Computed values

trigonal SiGe (P3m1) | PET-OMAD-S (machine-learned potential) | E_f: 0.01 eV atom⁻¹
trigonal CdZnTe2 (P3m1) | r2SCAN meta-GGA | E_f: -0.54 eV atom⁻¹
monoclinic CrReO6 (P21/m) | DFT (PBE) (remark: doubtful: it includes the strain energy of another functional's geometry) | E_f: -1.47 eV atom⁻¹
monoclinic In2Ga3AlAs6 (Cm) | DFT (PBEsol) | E_f: -0.28 eV atom⁻¹
AlGaN2 (Pmn21) | RPBE (remark: doubtful: it includes the strain energy of another functional's geometry) | E_f: -0.79 eV atom⁻¹
tetragonal Fe2Co3Ga (P4/mmm) | PET-OMat-S (machine-learned potential) | E_f: -0.14 eV atom⁻¹
tetragonal CoAgAl2 (P4/mmm) | PET-OMat-S (machine-learned potential) | E_f: -0.33 eV atom⁻¹
LaIrP (I41md) | DFT (PBE) (remark: doubtful: it includes the strain energy of another functional's geometry) | E_f: -1.14 eV atom⁻¹
rhombohedral B2CSe (R3m) | LAK (remark: doubtful: it includes the strain energy of another functional's geometry) | E_f: 0.24 eV atom⁻¹
triclinic Zn4Si3GeN8 (P1) | MACE-MPA-0 (machine-learned potential) | E_f: -0.69 eV atom⁻¹
L10 NiFe | PET-OMat-S (machine-learned potential) | E_f: -0.06 eV atom⁻¹
orthorhombic Ga5P2As3 (Imm2) | DFT (PBEsol) | E_f: -0.35 eV atom⁻¹